- FeAs₂O [No. 26]: r2SCAN0 calculated largest spacing between adjacent energy levels near the Fermi level 2.364 eV, calculated gap between the highest occupied and lowest unoccupied levels 2.364 eV, largest local magnetic moment (spin contribution) 3.394 μ_B
- ilmenite CdSnO3 [R-3], Bi substituting for Cd, 1 in 8: HSE06 hybrid DFT calculated largest spacing between adjacent energy levels near the Fermi level 2.329 eV, calculated gap between the highest occupied and lowest unoccupied levels 0.000 eV; vs experiment: undoped CdSnO3 (ilmenite, R-3): band gap = 3.07 eV
- Ba4Ta2O9 [P63/m], Pb substituting for Ta, 1 in 4: DFT (PBEsol) calculated largest spacing between adjacent energy levels near the Fermi level 2.881 eV, calculated gap between the highest occupied and lowest unoccupied levels 0.000 eV
- ZrSn3S8 [P3m1], Nb substituting for Sn (site 1 of 3), 1 in 9: r2SCAN+D3(BJ) (remark: doubtful) calculated largest spacing between adjacent energy levels near the Fermi level 0.353 eV